Simulation summary

DFT-LDA gives B2 TiNi (Pm-3m, #221) a DOS near E_F (about ±0.2 eV) of 1.348 states/eV per atom and an avg. Fermi velocity v_F of 3.545 10⁵ m/s.
DFT (PBEsol) gives chromium molybdenum carbide (CrMoC2) (P4/mmm, #123) (on the lattice of CrTaC2) a DOS near E_F (about ±0.2 eV) of 0.546 states/eV per atom, an avg. Fermi velocity v_F of 3.572 10⁵ m/s, a near-E_F spin polarization of 14.77 %, a Hill-averaged shear modulus G_H of 144.2 GPa, a VRH-averaged elastic modulus E of 361.8 GPa and a single-crystal elastic constant C11 of 455.2 GPa.
DFT-LDA predicts that intermetallic Fe5Ni3 (Cmmm, #65) (+2.4% biaxial strain in the (100) plane) (remark: doubtful) has a DOS near E_F (about ±0.2 eV) of 1.305 states/eV per atom, a near-E_F spin polarization of 16.40 %, a maximum local spin moment of 1.958 μB, a strain-induced change in total energy of 17.81 meV per atom and an average in-plane stress (tensile positive) of 11.70 GPa.
DFT (PBE) predicts that strontium iron niobate (P4/mmm, #123) has a DOS near E_F (about ±0.2 eV) of 0.269 states/eV per atom, a near-E_F spin polarization of -43.00 % and a maximum local spin moment of 3.311 μB.
WC predicts that ytterbium silicide (YbSi) (Cmcm, #63) (+0.8% uniaxial strain along [100]) (remark: doubtful: the average over energy may be far from the value at the Fermi level itself, and can even change the other way) has a DOS near E_F (about ±0.2 eV) of 2.892 states/eV per atom.
BLYP gives ordered NiGe0.5Si0.5 (P21, #4) a DOS near E_F (about ±0.2 eV) of 0.381 states/eV per atom.
DFT (PBE) predicts that Zr2Ca2Se3Te3 (Amm2, #38) has a DOS near E_F (about ±0.2 eV) of 0.215 states/eV per atom.
DFT (PBE) predicts that Ni8CN (P4/mmm, #123) (no spin) has a DOS near E_F (about ±0.2 eV) of 1.715 states/eV per atom and an energy with respect to the ferromagnetically initialized state of 7.19 meV per Ni atom.
DFT (PBE) gives mercury lead oxide (HgPbO3) (R32, #155) (+1% biaxial strain in the (0001) plane) (remark: doubtful) a DOS near E_F (about ±0.2 eV) of 0.143 states/eV per atom.
DFT (PBEsol) gives CaRuO3 (I4/mcm) a DOS near E_F (about ±0.2 eV) of 0.731 states/eV per atom, a near-E_F spin polarization of -27.31 % and a maximum local spin moment of 0.241 μB.
DFT (PBE) predicts that GaAlTe3 (Imma) has a DOS near E_F (about ±0.2 eV) of 0.291 states/eV per atom.
DFT-LDA gives Y2NP (R-3m, #166) (+1.6% uniaxial strain along [1-100], other dimensions held) a DOS near E_F (about ±0.2 eV) of 0.131 states/eV per atom.